Simulation summary

| compound | symmetry | system | functional | minimum optical phonon frequency ω$_{min}$ at the Γ point (imaginary modes negative) [1/cm] | ⟨ε$_{∞}$⟩ | polarization-averaged long-wavelength refractive index |
|---|---|---|---|---|---|---|
| Sn$_{2}$OFBr | Cmme, No. 67 | +3.6% shear strain between [010] and [001] | PBEsol | 46.17 | 6.454 | 2.540 |